HSE06 on r2SCAN+rVV10 geometries run on HfO₂ (polar orthorhombic, No. 29) doped with Al and Ta on 6.25% and 6.25% of the cation sites respectively, film constrained in plane to the (001) net of the polar phase, biaxially strained by -2%, own lowest-energy orientation, alloy modeled by one Hf₂₈Al₂Ta₂O₆₄ SQS (remark: not checked against measurements) finished: calculated band gap (counting any defect levels) = 5.43 eV
r2SCAN+rVV10//rev-vdW-DF2 run on reaction AlH(Me-amd)* → Al(Me-amd)* + H* on Cu(111), Me-amd: N,N'-dimethylacetamidinate (remark: this method puts whole depositions too far uphill) finished: reaction energy (each species adsorbed separately) = -0.09 eV
ωB97M-V/C-PCM//B3LYP-D4 run on Si–N bond cleavage by aqueous H₂F₃⁻ in the silicon nitride cluster model Si(NH₂)F₂-N(SiH₃)₂, extra explicit waters: 3, etchant: 1 M, mechanism: associative (remark: this method missed its lab check; in ωB97M-V/SMD it lies below a neighboring minimum, so is no barrier from that side) finished: Gibbs energy of the second transition state relative to the separated reactants (2 H transfers, 25 °C) = 5.3 kJ/mol
r2SCAN+rVV10 run on Ca and Zr co-doped wurtzite GaN (8.33% and 8.33% of cation sites, respectively), uniform switching path through layered-hexagonal, (0001) film, ε_biax = +2%, one quasirandom Ga₄₀Ca₄Zr₄N₄₈ cell finished: volume per cation site (at the transition state) = 23.22 Å³, c/a ratio (at the transition state) = 1.451, calculated band gap (at the transition state) = 1.74 eV
HISS run on an O dangling bond (backed by one Si) with added H near the interface of amorphous SiO2 on monolayer MoS2, 0.7 Å into the amorphous SiO2 from interface 2 (remark: one site in one model; includes a wider rearrangement of the stack; the defect moves or rebonds away from this site; a lower structure may be missing; the same calculation in HSE06 missed its lab check) finished: binding energy (positive if bound) relative to a free H atom (charge 0 before and after) = 5.40 eV, binding energy (positive if bound) relative to a free H atom (Fermi level at the VBM of monolayer MoS2) = 4.16 eV
harmonic transition-state theory on optB88-vdW//rev-vdW-DF2 run on reaction MoHCp(CO)3* → MoHCp(CO)2* + CO* on Mo(110) precovered with 9.1 CO per nm², slab area 1.75 × 10⁻¹⁴ cm² per cell (remark: the same calculation in rev-vdW-DF2 missed its lab check on clean surfaces' barriers; the saddle has no imaginary mode on a rigid slab; any barrier to entering the layer is left out; may be too fast, as any rise to the separated fragments isn't counted) finished: log10 of the reaction probability per collision from the gas (300 °C, if the layer doesn't block it) = 0.0
ωB97M-V//r2SCAN+rVV10 run on WF₆ on P-dimer-terminated InP(100)-(2×2) with an H coverage of one per dimer, non-dissociative adsorption, θ = 0.72 nm⁻² (remark: not checked against measurements) finished: adsorption energy (negative if bound) = -0.61 eV
HISS run on sapphire (aluminium oxide), Ta interstitial, total magnetic moment 2 μB for q = -1 and 1 μB for q = -2, metastable configuration at q = -1 (remark: one charge is never the lowest (negative U); such values missed their lab check) finished: vertical emission energy if radiative (electron capture at charge -1) = 1.44 eV, vertical photoionization energy (electron release from charge -2) = 3.95 eV, vertical emission energy if radiative (hole capture at charge -2) = 5.50 eV, vertical photoionization energy (hole release from charge -1) = 8.01 eV
r2SCAN+rVV10 run on α-cristobalite SiO₂(101) slab bearing 4.9 single silanols (≡Si-OH) per square nanometer of surface, band of the Si-O stretch of O bonded to Hf and Si (mixed with the bend of OH bonded to Hf and Si; one mode per cell) at the reacting site after the step O-HfCl3* + Me2NNH2 → O-HfCl2(NHNMe2)* + HCl (earlier: HfCl4 binds at O-H and loses Cl as HCl), computational cell 1.6 nm² in area (remark: not checked against measurements; the product may have lower forms) finished: infrared intensity (per cell, field normal to the surface) = 470 km/mol
DFT-r2SCAN run on oxygen-vacancy–sulfur complex near the interface of m-HfO₂(001) grown on a-SiO₂, interface 1, 0.2 Å deep in the monoclinic HfO₂ (remark: one site in one model; not checked against measurements) finished: binding energy (positive if bound) relative to a free S atom (charge 0 before and after) = 5.18 eV, binding energy (positive if bound) relative to a free S atom (Fermi level at the CBM of monoclinic HfO2) = 5.07 eV
DFT-r2SCAN run on amorphous In-Ga mixed oxide with a molar In-to-Ga ratio of 1:5, Ga atom (bonded to 4 O; to 5 O without the defect; 3.94 Å from the defect) at an O vacancy holding one H (charge +1; as H on metal; the missing O was bonded to 1 In and 2 Ga; nearest metals Ga at 1.7 Å, In at 2.2 Å, Ga at 2.8 Å, Ga at 3.0 Å and Ga at 3.3 Å) (remark: not checked against measurements; a learned potential made the glass; includes a lasting rearrangement of the glass; without the cell's charged background, about 0.2 eV higher per unit of positive charge; with the core hole its sign may differ) finished: initial-state Ga 1s binding-energy shift (relative to its element's mean in the defect-free film) = -0.34 eV, initial-state Ga 1s binding-energy shift (relative to the same atom without the defect) = -0.09 eV
DFT-HSE06 run on oxygen vacancy with an added hydrogen atom near the interface of orthorhombic Hf₀.₅Zr₀.₅O₂(100) deposited on amorphous Al₂O₃, z = 0.7 Å into amorphous Al₂O₃, with z = 0 at interface 1 (remark: one site in one model; a lower structure may be missing; the passivant doesn't stay bonded at the defect; its depth differs with its charge; not checked against measurements) finished: binding energy (positive if bound) relative to a free H atom (Fermi level at the VBM of orthorhombic Hf0.5Zr0.5O2) = 4.97 eV, binding energy (positive if bound) relative to a free H atom (Fermi level at mid-gap of orthorhombic Hf0.5Zr0.5O2) = 2.19 eV